DFT results

We ran PET-OMat-S (machine-learned potential) on $\mathrm{v_{Co}}^{0}$ (next to 12 Co, 3 Mo and 1 Ta) in Ta$_2$MoCo$_8$Ni [P3m1] (36-atom cell, from the pure elements) and found that its defect formation energy is 2.0 eV.
We ran PBEsol on a neutral In-on-As antisite (site 2 of 4) in InGa3As4 [P3m1] (32-atom cell, from the pure elements) (remark: doubtful) and found that its defect formation energy is 1.7 eV.
When Hf$_5$TiN$_6$ [P$\bar{6}$m2] is calculated with PBEsol, the electronic DOS in a window of about ±0.4 eV centered on the Fermi energy is 0.251 states/eV per atom.
We ran r²SCAN+SOC on a (100)-oriented surface of InCu$_3$Au$_4$Sn$_4$ [C2/m] (6.6 Å film) (remark: doubtful: it includes the strain energy of another functional's geometry) and found that its specific surface energy is 0.7 J m-2.
We ran PBEsol on Pt4NiPd5Cu2 [I4/mmm] and found that its bulk modulus B is 225 GPa.
When a (11$\bar{2}$0)-oriented surface of ordered AlAs$_{0.6}$Sb$_{0.4}$ [R3m] (8.3 Å film) is calculated with PBEsol, the EA is 4.3 eV.
We ran r2SCAN on NiAs-type aluminium phosphide and found that its electronic DOS in a window of about ±0.4 eV centered on the Fermi energy is 0.147 states/eV per atom.
When $\mathrm{P_{i}}^{0}$ in Ga$_4$Al$_3$P$_3$As$_4$ [R3m] (42-atom cell, from the pure elements) is calculated with r²SCAN+rVV10, the defect formation energy is 3.2 eV.
When $\mathrm{Hg_{Al}}$ in CaTi2O4-type magnesium aluminum oxide (1 in 12) is calculated with PBEsol, the net μ$_{spin}$ per cell is 1 μ_B and the largest local magnetic moment (spin contribution) is 0.216 μ_B.
When LaIrPtSi2 [P4/nmm] is calculated with PET-OMAD-S (machine-learned potential), the G$_{Hill}$ is 70.55 GPa, the polycrystalline Young's modulus (Hill) is 183.8 GPa, the elastic constant C$_{11}$ is 241.8 GPa, the elastic constant C$_{12}$ is 122.2 GPa, the elastic constant C$_{13}$ is 113.5 GPa and the elastic constant C$_{33}$ is 220.0 GPa.
When a (11$\bar{2}$0)-oriented surface of RbPtO$_6$I [P312] (5.2 Å film) is calculated with vdW-DF2, the EA is 4.7 eV.
We ran PET-OMAD-S (machine-learned potential) on VMo$_3$Ru$_{12}$ [Imm2] and found that its S-wave velocity of the polycrystalline material is 3.399 km s⁻¹ and its θ$_D$^el is 473.2 K.
When $\mathrm{Ga_{Al}}^{0}$ (next to 7 Al and 5 Ga) in Ga$_5$Al$_7$ [C2/m] (36-atom cell) is calculated with r2SCAN, the electronic DOS in a window of about ±0.4 eV centered on the Fermi energy is 0.401 states/eV per atom.
We ran HSEsol on chromium-site vanadium in chromium(V) fluoride (CrF$_5$) [Pbcm] (1 in 4) (remark: doubtful) and found that its computed max. energy gap near E$_F$ is 2.886 eV.
We ran PBEsol on Fr2Pd3Te4 [Fmmm] (remark: without LO-TO splitting) and found that its ω$_{max}$(Γ) is 217 cm-1.
We ran r2SCAN on the (110) surface of Y4IrAg3 [P4/mmm] (9.9 Å film) and found that its ⟨d$_{NN}$⟩ is 2.931 Å, its z$_{max}$ − z$_{min}$ of the slab's atomic positions is 7.792 Å and its shortest nearest-neighbor distance is 2.755 Å.